Crystal & Symmetry & Case & Method & Surface energy γ [J/m^2] \\
\hline
BeCu2SiTe4(102) surface & I-42m & - & r2SCAN+rVV10 & 0.54 \\
NbSc3O(100) surface & Pm-3m & - & r2SCAN meta-GGA & 1.27 \\
Ga5AgS8(120) surface & P-4 & - & r2SCAN meta-GGA & 0.53 \\
GaPdY2(10-2) surface & P21/m & - & r2SCAN meta-GGA & 1.17 \\
CuMg4La(21-31) surface & P-62m & - & r2SCAN meta-GGA & 0.93 \\
Zn5MnZr6(101) surface & Immm & spin-restricted & r2SCAN meta-GGA & 1.94 \\
Cr2Ta2C3(101) surface & C2/m & - & r2SCAN meta-GGA & 2.03 \\
AlV5C2(012) surface & Immm & - & r2SCAN meta-GGA & 2.70 \\
Sn2CaBa(041) surface & Cmcm & - & r2SCAN meta-GGA & 0.49 \\
aluminum antimonide (AlSb) & F-43m & (210) surface & r2SCAN+rVV10 & 0.98 \\
Er2LaSi4(100) surface & Immm & - & r2SCAN meta-GGA & 1.08 \\
cubic double perovskite TaCrSr2O6(100) surface & - & - & r2SCAN+U & 1.40 \\